Relaxed structures from a DFT study of these cases:
- N on O's site with added F near the interface of amorphous HfO2 on amorphous In2O3
- N on O's site near the interface of amorphous HfO2 on amorphous In2O3

They can include metastable forms and reference structures, such as a clean host or a free molecule. Learned potentials proposed many of the starting structures, and made any amorphous part.

A periodic cell (FHf40In52NO157, charge +6), relaxed in r2SCAN:
251
Lattice="11 0 0 0 11 0 0 0 26.2338" pbc="T T T"
In 2.06 5.475 0.221
Hf 5.776 5.223 0.299
O 5.843 9.441 0.281
O 10.966 4.541 0.434
O 4.103 6.28 0.4
Hf 7.803 8.224 0.437
O 1.451 1.073 0.471
O 9.689 7.247 0.518
In 9.638 0.13 0.711
O 7.704 1.008 0.754
In 4.166 8.263 1.002
O 2.783 3.663 1.131
O 2.445 9.544 1.15
In 5.846 0.271 1.513
In 0.815 2.909 1.6
In 0.455 8.545 1.639
O 3.918 1.225 1.699
O 1.5 6.731 1.776
O 8.504 9.574 1.781
O 10.011 1.843 1.897
O 6.843 7.359 2.013
In 8.047 2.808 2.065
In 10.382 5.806 2.092
O 5.681 4.605 2.17
In 2.251 0.235 2.479
O 6.191 2.029 2.701
O 8.698 4.72 2.701
In 4.287 3.065 2.819
O 0.343 10.298 2.915
O 4.065 7.595 2.976
O 0.786 4.64 3.179
In 7.01 5.764 3.324
O 5.699 10.184 3.377
O 1.43 1.94 3.458
In 2.516 6.219 3.491
O 10.785 7.62 3.47
In 7.429 8.906 3.624
In 10.328 1.175 3.92
O 8.369 2.011 4.079
O 3.371 4.458 4.37
O 8.255 7.138 4.473
In 6.469 0.961 4.6
In 4.226 8.855 4.618
O 2.752 10.427 4.584
O 4.47 2.068 4.717
In 0.849 9.326 4.786
In 1.385 3.609 4.914
O 7.947 10.418 4.981
O 2.276 7.646 5.05
O 6.561 4.869 5.174
In 10.258 6.674 5.217
O 10.521 2.79 5.393
O 5.968 8.091 5.492
O 10.767 0.023 5.598
In 8.5 3.406 5.675
In 4.921 3.793 5.948
In 3.361 0.891 6.046
O 0.853 5.461 6.033
O 6.76 2.412 6.268
O 9.082 5.338 6.321
In 7.235 6.513 6.306
O 10.604 8.48 6.323
O 5.243 10.895 6.437
In 8.977 9.948 6.641
O 1.843 2.28 6.702
In 2.524 6.602 6.916
F 3.824 8.551 6.871
In 10.925 1.53 7.139
O 4.234 5.365 7.279
O 7.882 8.195 7.437
In 5.861 9.11 7.429
O 4.29 2.333 7.526
O 9.431 2.963 7.768
In 10.58 4.843 7.792
O 2.292 10.511 7.803
In 6.11 1.28 7.874
O 10.212 10.84 8.198
In 0.141 8.806 8.41
O 7.354 10.659 8.384
O 1.59 4.866 8.516
O 7.261 5.481 8.484
O 1.881 7.724 8.529
In 2.803 3.226 8.629
O 10.355 6.791 8.638
N 2.752 10.387 8.94
In 5.279 5.681 9.129
O 5.433 7.869 9.079
In 8.4 7.216 9.224
O 3.926 10.577 9.246
O 6.515 2.432 9.488
In 8.2 3.617 9.463
O 1.399 1.987 9.699
O 9.993 4.595 9.946
O 1.903 10.076 9.888
In 8.825 10.953 9.924
In 1.194 6.327 9.979
O 9.698 9.015 9.97
O 4.122 4.121 10.089
O 9.275 1.867 10.66
In 0.085 3.118 10.881
O 2.96 7.315 11.132
O 7.642 7.528 11.101
In 4.991 8.157 11.062
In 2.047 0.734 11.247
In 5.424 2.756 11.243
O 5.398 6.121 11.302
O 7.303 4.112 11.456
O 1.495 4.722 11.54
O 0.212 7.081 11.638
O 3.65 1.726 11.868
In 3.527 5.33 11.884
In 9.429 8.246 11.979
O 8.658 10.292 12.121
O 6.592 1.328 12.262
In 8.273 2.577 12.502
In 7.193 5.969 12.487
O 0.821 1.104 12.841
O 10.226 3.479 12.825
In 1.791 7.85 12.85
O 5.619 8.884 12.895
In 10.796 5.433 12.958
O 4.672 3.911 13.064
In 6.839 10.527 13.211
O 9.056 6.586 13.316
O 0.005 8.922 13.424
O 3.106 9.28 13.505
In 10.129 10.787 13.601
In 3.112 2.635 13.697
O 3.333 6.466 13.769
O 9.174 1.545 14.118
O 1.485 3.853 14.22
O 7.292 3.519 14.32
O 6.15 6.196 14.373
O 0.649 6.425 14.625
Hf 0.041 2.505 14.665
Hf 4.524 8.14 14.668
O 3.651 1.03 14.802
O 8.851 9.318 14.785
Hf 5.557 4.298 14.911
In 2.194 10.52 14.888
O 6.87 0.373 15.161
O 0.362 0.434 15.281
Hf 10.43 8.061 15.354
Hf 2.344 5.536 15.465
O 3.616 3.91 15.641
O 6.269 8.526 15.578
O 9.724 3.596 15.709
O 1.296 8.763 15.694
Hf 7.949 2.187 15.76
O 3.882 9.711 16.095
O 9.154 6.515 16.211
O 3.463 7.11 16.233
Hf 4.962 0.603 16.331
O 5.924 2.582 16.371
Hf 7.14 6.916 16.4
O 0.972 2.373 16.574
Hf 8.086 10.052 16.555
O 9.137 0.8 16.681
O 5.841 5.333 16.688
O 10.067 9.287 17.027
Hf 9.376 4.758 17.334
O 1.79 5.026 17.314
Hf 2.42 8.506 17.378
Hf 0.119 0.733 17.485
O 6.313 10.723 17.543
O 8.089 3.22 17.579
O 3.693 1.2 17.716
Hf 2.554 3.081 17.72
O 7.658 8.354 17.684
O 1.562 10.359 17.888
O 0.765 7.443 18.05
Hf 6.31 4.009 18.099
O 7.679 5.646 18.288
O 4.394 3.575 18.499
O 10.649 4.47 18.76
O 8.558 10.263 18.89
O 1.501 1.66 18.957
Hf 10.133 8.61 18.991
O 10.077 1.562 19.08
O 3.254 9.027 19.191
Hf 6.622 9.639 19.196
Hf 1.254 5.824 19.339
Hf 2.971 0.121 19.423
O 5.861 7.824 19.423
O 2.139 3.879 19.623
O 3.183 6.265 19.551
O 9.026 7.294 19.947
O 5.018 10.725 19.917
O 6.165 4.455 20.133
Hf 0.224 2.932 20.157
Hf 7.166 6.408 20.302
O 10.614 9.989 20.326
Hf 8.968 0.577 20.483
Hf 4.132 3.68 20.51
O 0.474 7.497 20.541
Hf 4.077 7.637 20.536
O 7.261 1.811 20.628
O 3.72 1.715 20.78
O 7.233 10.233 21.115
O 0.315 4.931 21.15
O 2.004 10.744 21.227
O 8.492 5.119 21.304
O 9.614 2.474 21.414
Hf 5.681 0.779 21.541
O 5.524 6.649 21.556
Hf 0.911 9.112 21.767
Hf 7.51 3.493 21.89
O 3.247 4.728 21.946
Hf 9.93 6.545 21.865
O 1.144 2.462 21.952
O 2.807 8.091 22.029
O 7.849 7.534 22.104
O 5.419 2.87 22.176
O 9.361 0.109 22.433
O 10.052 8.521 22.67
O 4.328 10.897 22.7
Hf 2.574 1.103 22.788
Hf 1.37 4.425 22.938
Hf 8.096 9.531 22.957
O 0.728 6.494 23.117
Hf 10.277 1.741 23.346
O 6.525 4.802 23.288
Hf 6.496 6.831 23.513
O 6.833 0.37 23.554
O 8.316 2.893 23.621
Hf 4.484 4.38 23.597
O 6.2 8.865 23.646
O 0.905 0.604 23.836
O 3.003 2.843 23.802
O 1.207 9.059 23.827
O 4.561 6.454 23.916
O 10.888 3.614 24.017
O 9.329 6.246 23.984
Hf 2.657 7.358 23.973
O 2.545 5.23 24.428
Hf 5.101 10.347 24.546
Hf 10.512 7.852 24.703
O 3.259 0.436 24.768
O 8.622 8.948 24.874
O 3.541 8.917 25.044
O 9.361 1.134 25.077
Hf 7.401 1.785 25.115
In 9.376 4.53 25.177
O 4.953 3.764 25.482
Hf 1.765 10.287 25.451
O 6.9 6.626 25.581
O 1.288 7.308 25.561
O 5.511 1.077 25.656
In 3.476 2.151 25.976
O 10.895 9.642 26.146
O 7.712 3.7 26.206

A periodic cell (FHf40In52NO157, charge +6), relaxed in r2SCAN:
251
Lattice="11 0 0 0 11 0 0 0 26.2338" pbc="T T T"
Hf 5.832 5.214 0.313
In 2.083 5.471 0.291
Hf 7.889 8.174 0.336
O 5.881 9.439 0.288
O 10.985 4.506 0.393
O 4.145 6.266 0.436
O 9.676 7.101 0.374
O 1.201 0.869 0.565
In 9.823 0.175 0.653
O 7.774 0.972 0.74
In 4.227 8.247 1.016
O 2.789 3.59 1.087
O 2.502 9.481 1.163
In 5.873 0.271 1.475
O 3.897 1.183 1.648
In 0.818 2.849 1.594
O 8.699 9.549 1.64
In 0.447 8.457 1.691
O 1.622 6.726 1.929
O 9.999 1.832 1.964
O 6.98 7.351 1.958
In 8.046 2.792 2.071
In 10.296 5.667 2.052
O 5.654 4.618 2.195
In 2.24 0.174 2.463
O 6.183 2.004 2.657
In 4.276 3.04 2.784
O 8.596 4.704 2.802
O 0.686 4.463 3.063
O 4.314 7.622 3.051
O 0.435 10.109 3.053
O 10.37 7.426 3.243
In 6.933 5.832 3.367
In 7.712 8.991 3.397
O 5.855 10.161 3.37
O 1.445 1.863 3.482
In 2.743 6.327 3.58
In 10.328 1.196 3.971
O 8.354 2.03 4.094
O 3.34 4.479 4.364
O 2.916 10.464 4.54
In 6.501 0.98 4.596
O 7.975 7.307 4.615
In 4.463 8.98 4.631
O 4.507 2.112 4.683
In 1.332 3.629 4.855
O 8.036 10.435 4.888
In 1.069 9.428 4.958
In 10.122 6.715 5.14
O 6.513 4.927 5.213
O 2.454 7.746 5.181
O 10.484 2.817 5.425
O 10.861 0.069 5.634
In 8.46 3.471 5.658
In 4.902 3.834 5.95
O 0.771 5.508 5.905
In 3.373 0.973 6.011
O 5.406 7.929 6.146
O 6.763 2.401 6.256
O 9.001 5.42 6.311
O 10.662 8.466 6.254
In 7.073 6.585 6.43
O 5.233 10.871 6.431
In 9.084 9.927 6.507
O 1.832 2.321 6.656
In 2.43 6.451 6.935
In 10.91 1.605 7.204
O 4.181 5.332 7.327
O 2.211 10.276 7.337
O 4.281 2.398 7.475
O 7.89 8.361 7.459
In 5.896 9.252 7.71
O 9.365 3.034 7.761
In 10.526 4.863 7.755
In 6.079 1.386 7.914
O 10.031 10.899 8.138
O 1.551 4.898 8.413
In 0.118 8.765 8.401
O 7.184 5.663 8.486
O 1.884 7.685 8.491
N 2.475 10.538 8.531
In 2.805 3.279 8.632
O 10.322 6.788 8.618
O 7.028 10.748 8.761
O 3.488 0.148 8.852
In 5.206 5.839 9.19
In 8.409 7.302 9.228
O 5.157 8.007 9.185
O 6.446 2.689 9.428
O 1.622 10.219 9.42
In 8.236 3.681 9.538
O 1.383 1.993 9.576
O 10.092 4.545 9.972
In 1.142 6.269 9.992
O 9.715 9.061 9.962
In 8.763 10.973 9.956
O 4.086 4.239 10.079
O 9.187 1.909 10.663
In 0.123 2.969 10.97
In 2.232 0.658 11.062
O 7.664 7.557 11.089
In 5.418 2.849 11.237
O 2.8 7.242 11.187
In 4.693 8.306 11.194
F 3.686 10.16 11.225
O 5.311 6.262 11.368
O 7.298 4.209 11.501
O 1.451 4.694 11.541
O 0.12 7.077 11.612
O 3.542 2.009 11.757
In 3.484 5.302 11.914
In 9.401 8.283 12
O 8.628 10.32 12.114
O 6.551 1.383 12.262
O 0.724 1.135 12.439
In 8.229 2.633 12.54
In 7.11 6.095 12.506
O 10.191 3.488 12.872
In 10.686 5.447 12.892
In 1.722 7.767 12.928
O 5.687 8.83 13.005
O 4.708 3.937 13.104
In 6.794 10.562 13.187
O 9.002 6.644 13.37
O 0 8.954 13.41
In 10.204 10.867 13.446
O 3.134 9.069 13.638
In 3.141 2.62 13.694
O 3.381 6.354 13.826
O 9.166 1.545 14.111
O 1.502 3.81 14.229
O 7.293 3.552 14.368
O 6.131 6.241 14.446
O 0.656 6.433 14.536
O 3.712 0.968 14.725
Hf 0.019 2.537 14.683
Hf 4.601 8.031 14.712
O 8.854 9.32 14.781
Hf 5.543 4.31 14.949
In 2.26 10.448 14.899
O 0.462 0.481 15.111
O 6.869 0.376 15.163
Hf 10.406 8.081 15.329
Hf 2.324 5.508 15.456
O 9.724 3.609 15.732
O 3.604 3.875 15.689
O 6.293 8.516 15.737
O 1.276 8.739 15.703
Hf 7.942 2.183 15.766
O 9.2 6.511 16.246
O 3.903 9.692 16.156
Hf 4.969 0.561 16.327
O 3.437 7.072 16.265
O 5.927 2.578 16.387
Hf 7.182 6.903 16.471
Hf 8.108 10.051 16.536
O 9.173 0.806 16.647
O 0.947 2.346 16.598
O 5.843 5.335 16.733
O 10.114 9.363 17.007
O 1.756 5.002 17.315
Hf 9.398 4.744 17.365
Hf 2.413 8.484 17.38
Hf 0.119 0.7 17.476
O 6.338 10.718 17.549
O 8.101 3.204 17.597
O 3.702 1.192 17.7
Hf 2.561 3.067 17.708
O 7.817 8.347 17.742
O 1.603 10.366 17.851
Hf 6.314 3.982 18.108
O 0.745 7.435 18.066
O 7.698 5.63 18.301
O 4.399 3.549 18.509
O 10.654 4.447 18.803
Hf 10.089 8.593 18.942
O 8.566 10.298 18.887
O 1.523 1.637 18.968
O 10.11 1.54 19.076
O 3.23 9.007 19.207
Hf 6.644 9.633 19.192
Hf 1.263 5.81 19.346
Hf 2.978 0.106 19.412
O 5.881 7.804 19.381
O 3.197 6.242 19.548
O 2.153 3.862 19.628
O 5.024 10.691 19.926
O 9.064 7.24 19.95
O 6.171 4.438 20.14
Hf 0.257 2.909 20.161
Hf 7.184 6.392 20.29
O 10.633 9.941 20.288
Hf 8.986 0.572 20.474
Hf 4.139 3.657 20.512
Hf 4.09 7.625 20.517
O 7.273 1.793 20.631
O 0.514 7.445 20.565
O 3.745 1.69 20.783
O 7.246 10.222 21.11
O 0.344 4.903 21.18
O 2.023 10.726 21.234
O 8.5 5.096 21.291
O 9.635 2.459 21.407
Hf 5.69 0.763 21.539
O 5.543 6.65 21.544
Hf 0.932 9.077 21.745
Hf 9.953 6.511 21.845
Hf 7.526 3.475 21.889
O 1.165 2.43 21.975
O 3.265 4.706 21.962
O 2.834 8.05 22.033
O 7.862 7.538 22.07
O 5.44 2.85 22.182
O 9.402 0.084 22.413
O 10.091 8.486 22.645
O 4.345 10.9 22.737
Hf 2.581 1.066 22.809
Hf 8.137 9.51 22.927
Hf 1.397 4.407 22.966
O 0.744 6.452 23.175
Hf 10.322 1.722 23.32
O 6.547 4.788 23.273
Hf 6.524 6.817 23.478
O 6.872 0.349 23.558
O 8.348 2.888 23.625
Hf 4.516 4.369 23.592
O 6.238 8.851 23.659
O 0.925 0.556 23.848
O 3.055 2.807 23.816
O 1.242 9.005 23.826
O 9.314 6.212 23.918
O 4.59 6.435 23.909
O 10.915 3.581 24.023
Hf 2.693 7.316 23.983
O 2.581 5.196 24.467
Hf 5.13 10.321 24.552
Hf 10.561 7.785 24.684
O 3.254 0.412 24.848
O 8.685 8.921 24.817
O 9.415 1.117 25.049
O 3.585 8.883 25.037
Hf 7.458 1.752 25.11
In 9.389 4.527 25.143
O 5.013 3.773 25.484
O 6.91 6.615 25.547
Hf 1.788 10.189 25.468
O 5.552 1.077 25.639
O 1.347 7.279 25.616
In 3.596 2.165 25.928
O 7.743 3.698 26.223
O 10.928 9.503 26.153

A periodic cell (FHf40In52NO157, charge +4), relaxed in r2SCAN:
251
Lattice="11 0 0 0 11 0 0 0 26.2338" pbc="T T T"
O 7.665 3.609 0.069
O 4.205 6.171 0.313
Hf 7.783 8.001 0.34
Hf 5.954 5.139 0.358
In 2.121 5.455 0.391
O 9.63 7.003 0.372
O 5.78 9.286 0.4
O 10.684 4.391 0.519
O 1.018 0.776 0.613
In 9.714 0.072 0.678
O 7.644 0.845 0.755
O 2.594 3.513 1.059
In 4.011 8.071 1.085
O 2.458 9.508 1.173
In 5.701 0.207 1.503
In 0.633 2.763 1.603
O 7.265 6.44 1.564
O 8.572 9.374 1.646
O 3.764 1.184 1.671
In 0.474 8.353 1.732
O 2.046 6.917 1.949
O 9.876 1.684 2.085
In 7.94 2.549 2.134
In 9.813 5.467 2.127
O 5.438 4.561 2.204
In 2.163 0.12 2.547
O 6.02 2.017 2.676
In 4.075 3.076 2.803
O 0.587 4.481 3.043
O 4.696 7.566 3.024
O 8.408 4.309 3.217
O 10.613 7.093 3.237
O 0.467 9.971 3.249
In 6.236 6.145 3.344
O 1.261 1.78 3.489
In 7.705 9.598 3.506
O 5.713 10.252 3.495
In 1.831 6.128 3.825
O 8.11 0.79 3.875
In 10.224 0.847 4.108
O 3.179 4.448 4.319
O 7.454 7.597 4.349
In 6.156 1.098 4.627
In 4.345 8.86 4.587
O 2.968 10.502 4.578
O 4.268 2.106 4.741
In 1.218 3.441 4.846
O 9.211 9.602 4.876
In 9.581 7.558 4.958
O 2.47 7.748 5.128
O 6.31 5.127 5.195
O 10.171 2.759 5.252
In 1.169 9.537 5.298
In 8.38 3.896 5.351
O 1.015 5.497 5.74
In 4.77 3.862 5.89
O 10.948 0.21 6.037
O 6.82 2.634 6.012
O 8.959 5.869 5.984
In 3.32 0.893 6.268
O 5.087 8 6.329
In 6.859 6.768 6.369
O 5.412 0.049 6.456
O 10.874 8.448 6.568
O 1.75 2.381 6.665
In 2.627 6.539 6.936
In 9.265 10.049 6.927
F 2.188 10.136 7.147
In 10.682 1.966 7.279
In 10.583 5.42 7.303
O 7.736 8.522 7.266
O 4.235 5.28 7.393
O 4.345 2.407 7.499
O 9.516 3.686 7.723
O 8.864 0.918 7.831
In 6.423 1.576 7.815
In 5.765 9.384 7.796
O 1.473 4.891 8.267
O 7.357 5.715 8.393
In 2.782 3.326 8.548
O 10.293 6.904 8.744
O 2.087 7.505 8.674
In 0.507 8.786 8.681
O 3.444 0.272 8.928
In 8.297 7.554 9.073
O 9.553 9.519 9.131
O 6.645 10.876 9.082
In 5.42 5.59 9.218
O 5.691 7.786 9.176
O 6.579 2.985 9.325
N 4.116 10.293 9.277
O 1.186 2.129 9.458
In 8.448 3.989 9.551
In 8.524 0.264 9.934
In 1.012 5.998 9.95
O 4.077 4.191 10.101
O 10.222 4.775 10.442
O 1.109 9.832 10.514
O 3.997 9.98 10.487
In 2.023 0.638 10.705
O 9.251 2.089 10.659
In 5.417 2.71 11.108
In 0.15 3.026 11.111
O 7.844 7.646 11.081
In 5.162 8.147 11.144
O 3.198 7.277 11.272
O 5.571 6.097 11.407
O 3.583 1.688 11.499
O 7.464 4.296 11.487
O 0.263 7.238 11.455
O 1.623 4.736 11.645
In 9.555 8.381 11.938
O 8.79 10.372 11.941
O 6.719 1.294 12.026
In 3.642 5.367 12.001
In 1.805 8.548 12.047
O 0.888 1.4 12.526
In 8.249 2.718 12.541
In 7.391 6.094 12.553
In 10.929 5.569 12.847
O 10.2 3.646 13.01
O 4.617 3.695 13.012
O 5.741 8.863 13.016
In 6.965 10.537 13.163
In 2.933 2.414 13.332
O 0.104 9.077 13.331
O 9.272 6.839 13.392
In 10.241 10.948 13.44
O 3.094 9.1 13.563
O 9.153 1.578 14.074
O 3.895 6.066 14.106
O 7.127 3.423 14.303
O 1.591 3.777 14.255
O 6.549 6.079 14.479
O 8.795 9.418 14.603
O 3.604 1.008 14.676
Hf 0.014 2.628 14.695
O 0.681 6.367 14.661
Hf 4.491 8.108 14.732
Hf 5.395 4.35 14.85
In 2.188 10.438 14.879
O 6.811 0.387 15.101
O 0.441 0.56 15.123
Hf 10.384 8.012 15.168
Hf 2.361 5.501 15.486
Hf 7.879 2.194 15.748
O 9.618 3.606 15.743
O 6.229 8.471 15.694
O 1.169 8.783 15.704
O 3.575 3.862 15.873
O 3.844 9.719 16.088
O 9.157 6.502 16.241
Hf 4.883 0.619 16.264
O 3.322 7.172 16.276
O 5.864 2.566 16.389
Hf 7.121 6.838 16.419
Hf 8.033 10.019 16.442
O 9.098 0.775 16.621
O 0.838 2.432 16.656
O 5.713 5.346 16.694
O 9.969 9.253 16.88
O 1.718 5.046 17.347
Hf 9.335 4.743 17.368
Hf 2.24 8.492 17.396
Hf 0.045 0.762 17.467
O 6.253 10.704 17.471
O 8.017 3.208 17.594
O 3.613 1.16 17.674
Hf 2.527 3.116 17.677
O 7.742 8.349 17.717
O 1.471 10.385 17.855
Hf 6.208 3.977 18.049
O 0.635 7.453 18.128
O 7.602 5.624 18.259
O 4.349 3.465 18.564
O 10.585 4.434 18.821
Hf 9.899 8.584 18.841
O 8.489 10.308 18.852
O 1.457 1.641 18.985
O 10.032 1.526 19.097
Hf 6.562 9.645 19.135
O 3.148 9.033 19.181
Hf 2.893 0.117 19.404
Hf 1.19 5.795 19.378
O 5.816 7.822 19.372
O 3.114 6.274 19.548
O 2.098 3.865 19.646
O 9.012 7.18 19.918
O 4.957 10.686 19.928
O 6.123 4.392 20.123
Hf 0.201 2.888 20.178
Hf 7.111 6.36 20.246
O 10.507 9.851 20.272
Hf 8.927 0.518 20.489
Hf 4.006 7.658 20.502
Hf 4.087 3.605 20.551
O 7.211 1.735 20.667
O 0.476 7.354 20.656
O 3.653 1.645 20.828
O 7.191 10.169 21.102
O 0.262 4.834 21.228
O 1.917 10.69 21.236
O 8.423 5.057 21.268
O 9.566 2.406 21.441
O 5.447 6.609 21.463
Hf 5.631 0.705 21.572
Hf 9.885 6.452 21.847
Hf 0.825 9.03 21.75
Hf 7.451 3.44 21.885
O 1.084 2.376 22
O 3.182 4.633 21.992
O 2.757 8.051 22.044
O 7.783 7.492 22.05
O 5.376 2.789 22.196
O 9.34 0.016 22.435
O 10.007 8.415 22.666
Hf 2.499 1.007 22.816
O 4.267 10.847 22.774
Hf 8.073 9.44 22.937
Hf 1.333 4.34 23.012
O 6.445 4.76 23.222
O 0.705 6.387 23.216
Hf 10.239 1.669 23.345
Hf 6.367 6.793 23.392
O 6.797 0.314 23.571
Hf 4.439 4.321 23.642
O 6.148 8.831 23.633
O 8.255 2.863 23.665
O 2.979 2.748 23.827
O 4.445 6.404 23.796
O 0.835 0.499 23.867
O 9.296 6.109 23.907
O 1.127 8.938 23.869
Hf 2.584 7.255 23.985
O 10.867 3.493 24.089
O 2.511 5.122 24.527
Hf 5.01 10.218 24.592
Hf 10.481 7.683 24.728
O 8.6 8.802 24.841
O 3.151 0.374 24.881
O 3.474 8.833 25.045
O 9.304 1.05 25.078
Hf 7.349 1.673 25.12
In 9.287 4.439 25.139
O 6.805 6.577 25.369
O 5.022 3.668 25.48
Hf 1.677 10.16 25.49
O 5.454 0.954 25.677
O 1.275 7.184 25.687
In 3.542 2.144 25.93
O 10.851 9.403 26.231

A periodic cell (FHf40In52NO157, charge +4), relaxed in r2SCAN:
251
Lattice="11 0 0 0 11 0 0 0 26.2338" pbc="T T T"
O 7.666 3.638 0.058
Hf 5.963 5.17 0.348
O 4.225 6.207 0.311
Hf 7.784 8.03 0.336
In 2.159 5.478 0.386
O 9.652 7.046 0.4
O 5.792 9.296 0.402
O 10.679 4.41 0.504
O 1.028 0.814 0.605
In 9.719 0.089 0.675
O 7.66 0.872 0.745
O 2.62 3.533 1.058
In 4.037 8.093 1.109
O 2.502 9.534 1.131
In 5.739 0.215 1.517
In 0.647 2.807 1.583
O 7.243 6.484 1.561
O 8.56 9.41 1.634
O 3.8 1.204 1.699
In 0.5 8.329 1.679
O 2.088 6.927 1.953
O 9.87 1.735 2.067
In 7.939 2.629 2.059
In 9.843 5.495 2.117
O 5.46 4.578 2.202
In 2.144 0.165 2.457
O 6.073 2.03 2.684
In 4.1 3.103 2.813
O 0.603 4.494 3.036
O 4.698 7.593 3.058
O 8.428 4.344 3.201
O 10.664 7.097 3.24
O 0.564 9.944 3.168
In 6.244 6.17 3.354
O 1.298 1.815 3.461
In 7.748 9.579 3.531
O 5.735 10.261 3.511
In 1.848 6.142 3.832
O 8.157 0.72 3.943
In 10.247 0.972 4.066
O 3.18 4.465 4.337
O 7.504 7.584 4.365
In 6.219 1.122 4.632
In 4.363 8.884 4.63
O 4.337 2.159 4.738
O 9.355 9.506 4.789
In 1.218 3.468 4.868
O 2.956 10.494 4.865
In 9.64 7.476 4.989
O 2.468 7.768 5.149
O 6.323 5.162 5.199
In 1.096 9.518 5.201
O 10.198 2.793 5.281
In 8.403 3.898 5.328
O 0.963 5.536 5.741
O 0.014 0.254 5.871
In 4.804 3.91 5.917
O 6.858 2.67 6.017
O 8.97 5.832 6.023
In 3.412 1.005 6.271
O 5.174 8.054 6.337
In 6.904 6.791 6.389
O 5.521 0.105 6.457
O 10.909 8.52 6.639
O 1.788 2.407 6.675
In 9.35 10.071 6.802
In 2.556 6.564 6.98
O 7.844 8.565 7.289
In 10.773 1.848 7.385
O 4.213 5.32 7.401
In 10.57 5.352 7.364
O 4.393 2.435 7.538
O 8.837 0.804 7.826
In 6.521 1.581 7.822
O 9.582 3.58 7.787
In 5.877 9.43 7.793
O 1.509 4.963 8.264
O 7.357 5.708 8.365
F 0.384 10.908 8.359
O 3.087 10.965 8.496
In 2.807 3.376 8.552
O 10.246 6.887 8.737
O 2.031 7.626 8.669
In 0.369 8.827 8.863
N 3.929 10.142 8.949
In 8.235 7.527 9.141
In 5.438 5.578 9.221
O 5.751 7.801 9.16
O 6.594 10.911 9.162
O 6.593 3.026 9.304
O 1.226 2.242 9.466
In 8.479 3.964 9.577
O 9.427 9.31 9.658
In 8.507 0.215 10.001
In 1.024 6.044 9.959
O 4.073 4.204 10.097
O 3.888 9.976 10.173
O 10.243 4.78 10.445
In 1.98 0.618 10.571
O 9.26 2.065 10.661
O 1.083 9.823 10.692
In 5.39 2.708 11.057
In 0.174 3.041 11.144
In 5.173 8.145 11.12
O 7.733 7.631 11.157
O 3.196 7.313 11.278
O 3.609 1.597 11.365
O 5.545 6.081 11.393
O 0.24 7.256 11.446
O 7.487 4.315 11.486
O 1.622 4.783 11.649
In 9.514 8.451 11.832
O 6.673 1.359 12.029
In 3.63 5.38 12.005
In 1.775 8.522 12.139
O 8.657 10.411 12.088
O 0.982 1.522 12.525
In 8.245 2.724 12.537
In 7.383 6.095 12.578
In 10.879 5.601 12.818
O 4.578 3.663 12.994
O 10.184 3.671 13.02
O 5.652 8.892 13.005
In 6.791 10.602 13.138
In 2.915 2.348 13.222
O 9.262 6.879 13.376
O 0.026 9.048 13.362
O 3.067 9.076 13.623
In 10.034 10.823 13.676
O 9.145 1.613 14.083
O 3.878 6.041 14.111
O 7.113 3.441 14.305
O 1.619 3.772 14.258
O 6.504 6.095 14.479
O 3.614 0.999 14.643
O 0.668 6.356 14.647
Hf 0.04 2.627 14.659
O 8.758 9.342 14.701
Hf 5.36 4.34 14.839
Hf 4.471 8.08 14.751
In 2.172 10.448 14.89
O 6.797 0.385 15.104
O 0.42 0.551 15.118
Hf 10.37 7.968 15.172
Hf 2.334 5.471 15.473
Hf 7.875 2.207 15.744
O 9.637 3.595 15.749
O 6.195 8.466 15.722
O 1.145 8.781 15.709
O 3.573 3.86 15.905
O 3.816 9.718 16.114
O 9.143 6.487 16.242
Hf 4.868 0.616 16.258
O 3.3 7.155 16.275
O 5.856 2.56 16.39
Hf 7.108 6.834 16.417
Hf 8.013 10.016 16.487
O 9.084 0.771 16.609
O 0.847 2.406 16.645
O 5.706 5.338 16.687
O 9.98 9.292 16.923
O 1.685 5.035 17.342
Hf 9.335 4.731 17.362
Hf 2.233 8.493 17.382
Hf 0.032 0.75 17.462
O 6.224 10.699 17.484
O 8.011 3.206 17.592
O 3.602 1.164 17.671
Hf 2.52 3.111 17.669
O 7.742 8.337 17.733
O 1.477 10.391 17.853
Hf 6.197 3.972 18.04
O 0.625 7.447 18.125
O 7.591 5.62 18.256
O 4.343 3.46 18.568
O 10.573 4.429 18.831
Hf 9.9 8.583 18.844
O 8.461 10.313 18.86
O 1.444 1.634 18.993
O 10.018 1.528 19.09
Hf 6.541 9.644 19.147
O 3.13 9.023 19.188
Hf 2.88 0.115 19.394
Hf 1.181 5.791 19.366
O 5.802 7.817 19.368
O 3.112 6.251 19.548
O 2.088 3.861 19.645
O 9.014 7.166 19.92
O 4.94 10.69 19.931
O 6.12 4.392 20.123
Hf 0.194 2.887 20.17
Hf 7.109 6.357 20.231
O 10.502 9.86 20.269
Hf 8.917 0.524 20.483
Hf 4.076 3.617 20.545
Hf 3.996 7.645 20.492
O 7.203 1.741 20.665
O 0.475 7.359 20.65
O 3.648 1.654 20.832
O 7.173 10.177 21.111
O 0.258 4.841 21.232
O 1.918 10.696 21.237
O 8.415 5.064 21.276
O 9.561 2.41 21.437
O 5.448 6.608 21.462
Hf 5.619 0.716 21.561
Hf 0.825 9.037 21.738
Hf 9.884 6.458 21.838
Hf 7.443 3.447 21.879
O 1.079 2.382 22.001
O 3.178 4.648 21.994
O 7.783 7.506 22.045
O 2.756 8.05 22.039
O 5.37 2.799 22.198
O 9.336 0.024 22.431
O 10.009 8.422 22.66
Hf 2.506 1.023 22.807
O 4.271 10.858 22.778
Hf 8.075 9.444 22.932
Hf 1.334 4.349 23.009
O 6.448 4.765 23.228
O 0.706 6.395 23.223
Hf 10.248 1.673 23.332
Hf 6.371 6.8 23.382
O 6.8 0.322 23.577
Hf 4.441 4.329 23.637
O 6.158 8.837 23.647
O 8.257 2.874 23.661
O 2.98 2.762 23.826
O 4.45 6.413 23.797
O 0.844 0.5 23.858
O 9.298 6.127 23.909
O 1.127 8.939 23.857
Hf 2.59 7.263 23.973
O 10.87 3.495 24.086
O 2.513 5.136 24.528
Hf 5.015 10.23 24.591
Hf 10.484 7.697 24.718
O 8.615 8.818 24.839
O 3.159 0.396 24.884
O 3.478 8.851 25.01
O 9.315 1.062 25.071
Hf 7.356 1.671 25.098
In 9.288 4.444 25.115
O 6.83 6.588 25.359
O 5.022 3.692 25.483
Hf 1.691 10.161 25.456
O 5.462 0.965 25.69
O 1.281 7.21 25.699
In 3.561 2.158 25.931
O 10.868 9.438 26.218
